- tetragonal ScTaMnCo intermetallic (space group P4mm), (110) slab, 10.8 Å slab: r2SCAN (remark: doubtful) density of states within about 0.2 eV of the Fermi level 0.935 states/eV per atom
- rutile VO2 (space group P42/mnm), (100) surface, 11.5 Å film: rev-vdW-DF2 density of states within about 0.2 eV of the Fermi level 0.484 states/eV per atom, spin polarisation near the Fermi level 90.48 %, largest spin moment on one atom 1.291 μB
- Ta2O5, (010) film, about 13 Å thick, with Se for the outermost O: PBEsol density of states within about 0.2 eV of the Fermi level 0.381 states/eV per atom
- trigonal CSi₃ (space group P3m1): PBEsol density of states within about 0.2 eV of the Fermi level 0.253 states/eV per atom, mean Fermi velocity 5.667 10⁵ m/s
- monoclinic NbS₂Te₂W (space group Cm), freestanding sheet, 2-layer-thick film: r²SCAN+rVV10 density of states within about 0.2 eV of the Fermi level 0.586 states/eV per atom
- ε-FeSi-type NiSi: PBEsol density of states within about 0.2 eV of the Fermi level 0.331 states/eV per atom
- hexagonal tungsten phosphide (WP) (space group P6̄m2): rVV10 density of states within about 0.2 eV of the Fermi level 0.379 states/eV per atom, mean Fermi velocity 6.836 10⁵ m/s
- tetragonal Ni₃Fe intermetallic (space group I4/mmm), (100) slab, 5.2 Å slab: PW91 density of states within about 0.2 eV of the Fermi level 1.163 states/eV per atom, spin polarisation near the Fermi level -70.75 %, largest spin moment on one atom 3.077 μB